Calculated properties

When calcium stannate (space group Cmcm) (temperature: 300) is calculated with Boltzmann equation in PET-MAD, on a structure that the potential relaxed and DFT didn't, the share of the lattice thermal conductivity that is tunnelling between modes at 300 K by the Boltzmann equation in a learned potential is 2.54 %, the share of the heat-carrying phonons' scattering that is by four-phonon collisions at 300 K by the Boltzmann equation in a learned potential is 5.6 %, the free path beyond which half of the heat is carried at 300 K by the Boltzmann equation in a learned potential is 26.5 nm, the lattice thermal conductivity along a at 300 K by the Boltzmann equation in a learned potential is 19.01 W/(m K), the lattice thermal conductivity along b at 300 K by the Boltzmann equation in a learned potential is 8.77 W/(m K) and the lattice thermal conductivity along c at 300 K by the Boltzmann equation in a learned potential is 13.11 W/(m K). As measured, CaSnO3 (Pnma) has a thermal conductivity of 0.0333 W/(cm K) (ceramic, 338.6 K, sample density 5.08 g/cm3, water absorption 0.57%, longitudinal heat flow) and a thermal conductivity of 0.0327 W/(cm K) (318.7 K, specimen density 5.08 g/cm3, 0.57% water absorption).
When the MgSi$_2$P$_2$Cl$_2$(0001) surface (space group R3m) is calculated with r2SCAN+rVV10, the surface energy is 0.11 J/m2.
We ran r2SCAN+rVV10 on Tl$_2$CdO$_2$ (space group P$\bar{3}$m1) and found that its magnetic moment is 0.00 μB/atom.
When Li$_2$Ni$_6$RhH$_9$ (space group P$\bar{3}$1m) is calculated with r²SCAN, the resistivity at 300 K of a square wire 8 nm wide in r2SCAN is 27.4 μΩ cm.
We ran HSE06 with spin-orbit coupling where it matters, averaged at 300 K on α-NaFeO2-type KBiSe$_2$ and found that its mean hole mass in HSE06 is 1.44 mₑ.
We ran r²SCAN on calcium peroxide (space group P$\bar{6}$m2) and found that its volume is 13.8 Å³/atom.
When Ti$_8$NbGa$_2$SbH$_3$ (space group P4/mmm) is calculated with GGA-PBEsol, the bulk modulus is 141 GPa.
When AuScTe$_2$ (space group R$\bar{3}$m) (no spin) is calculated with r2SCAN+rVV10, the volume is 31.9 Å³/atom.
When Nd2BiN2 (space group I4/mmm) is calculated with r2SCAN+rVV10, the volume is 23.3 Å³/atom.
When hexagonal osmium monoboride is calculated with r²SCAN, the contrast of the reflectance between polarisations at 633 nm is 3 points.
When Ag$_2$HgSiTe$_4$ (space group I$\bar{4}$2m) is calculated with r2SCAN+rVV10, the bulk modulus is 48 GPa.
We ran r2SCAN+rVV10 on Hf$_4$S$_7$Cl (space group P3m1) and found that its volume is 22.2 Å³/atom.
We ran G0W0 with spin-orbit coupling on Na$_4$SnGeBr$_2$Cl$_6$ (space group Pm) and found that its calculated band gap is 4.63 eV.
We ran r2SCAN+D4 on 2H-tungsten diselenide (space group P6$_3$/mmc) and found that its magnetic moment is 0.00 μB/atom.
When KGeB$_3$ (space group Pnnm) (temperature: 300) is calculated with Boltzmann equation in PET-MAD, on a structure that the potential relaxed and DFT didn't, the mean lattice thermal conductivity at 300 K by the Boltzmann equation in a learned potential is 10.83 W/(m K), the lattice thermal conductivity in its best direction at 300 K by the Boltzmann equation in a learned potential is 12.24 W/(m K), the lattice thermal conductivity in its worst direction at 300 K by the Boltzmann equation in a learned potential is 9.93 W/(m K), the ratio of the best direction's lattice thermal conductivity to the worst's at 300 K by the Boltzmann equation in a learned potential is 1.23, the mean lattice thermal conductivity with one isotope of each element at 300 K by the Boltzmann equation in a learned potential is 11.45 W/(m K) and the mean width of the phonons, as a share of their frequency, at 300 K by the Boltzmann equation in a learned potential is 0.75 %.
When the LiCa$_5$BiS$_2$F$_{10}$(0 0 1) surface (space group I4mm) is calculated with r²SCAN, the surface energy is 0.17 J/m2.
When ZnGa2SnAs4 (space group I-4) is calculated with r2SCAN+rVV10, at 300 K with vibrations, the volume at 300 K with vibrations by r2SCAN is 23.86 Å³ per atom.
We ran r²SCAN on Mg4P10Te (space group F-43m) and found that its formation energy is -0.27 eV/atom.
When Cu2Zn2Ga (space group P-3m1) is calculated with r²SCAN, the shear modulus is 56 GPa and the Young's modulus is 143 GPa.
We ran r2SCAN+rVV10 on SnBi$_6$Sb$_2$Se (space group Imm2) and found that its formation energy is -0.06 eV/atom.
When CsTlTi$_4$V$_6$O$_{24}$ (space group R$\bar{3}$) (temperature: 300) is calculated with r2SCAN+U, the lattice thermal conductivity along c at 300 K by the Boltzmann equation in r2SCAN+U is 1.30 W/(m K).
When the Sc$_3$C$_4$(1 0 $\bar{1}$) surface (space group P2/c) is calculated with r²SCAN, the surface energy is 1.71 J/m2.
We ran HSE on SrLaZrTaO$_4$N$_2$ (space group Pc) and found that its formation energy is -2.73 eV/atom.
When LiZn$_{14}$Pd$_4$AlO$_{20}$ (space group P$\bar{4}$2m) is calculated with r²SCAN, the formation energy is -1.52 eV/atom.
We ran r²SCAN on ScSbO$_4$ (space group Cmmm) (temperature: 300) and found that its lattice thermal conductivity along c at 300 K by the Boltzmann equation in r2SCAN is 51.16 W/(m K).
When CaBiF$_6$ (space group R$\bar{3}$) is calculated with HSE06 with independent particles, at long wavelengths, the long-wave birefringence by independent particles on HSE06's bands is 0.009 and the long-wave refractive index by independent particles on HSE06's bands is 1.52.
We ran r²SCAN on the ZnAl$_2$SiN$_4$(2 3 0) surface (space group Pmn2$_1$) and found that its surface energy is 2.23 J/m2.
When Tl$_3$ZrSnSe$_4$I (space group P2$_1$) (temperature: 300) is calculated with Boltzmann equation in r2SCAN+rVV10, the mean width of the phonons, as a share of their frequency, at 300 K by the Boltzmann equation in r2SCAN is 9.61 %.
When MgSi12C12 (space group P3m1) (temperature: 300) is calculated with r²SCAN, the lattice thermal conductivity in its best direction at 300 K by the Boltzmann equation in r2SCAN is 153.73 W/(m K), the mean lattice thermal conductivity with one isotope of each element at 300 K by the Boltzmann equation in r2SCAN is 141.37 W/(m K), the share of the heat-carrying phonons' scattering that is by four-phonon collisions at 300 K by the Boltzmann equation in r2SCAN is 4.1 %, the free path beyond which half of the heat is carried at 300 K by the Boltzmann equation in r2SCAN is 114.8 nm, the lattice thermal conductivity along a at 300 K by the Boltzmann equation in r2SCAN is 153.73 W/(m K) and the lattice thermal conductivity along b at 300 K by the Boltzmann equation in r2SCAN is 153.73 W/(m K).
We ran r²SCAN on the LaMg$_{12}$(1 0 1) surface (space group I4/mmm) (another cut) and found that its surface energy is 0.83 J/m2.
When InAl$_2$BiSb$_2$ (space group I$\bar{4}$m2) is calculated with r2SCAN+rVV10, the magnetic moment is 0.00 μB/atom.
When CsSrAsSe$_4$ (space group P2$_1$2$_1$2$_1$) (temperature: 300) is calculated with Boltzmann equation in r2SCAN+rVV10, the mean lattice thermal conductivity at 300 K by the Boltzmann equation in r2SCAN is 0.37 W/(m K), the lattice thermal conductivity in its worst direction at 300 K by the Boltzmann equation in r2SCAN is 0.25 W/(m K), the ratio of the best direction's lattice thermal conductivity to the worst's at 300 K by the Boltzmann equation in r2SCAN is 2.08, the mean width of the phonons, as a share of their frequency, in r2SCAN with dispersion forces at 300 K is 4.6 % and the share of the lattice thermal conductivity that is tunnelling between modes in r2SCAN with dispersion forces at 300 K is 36 %.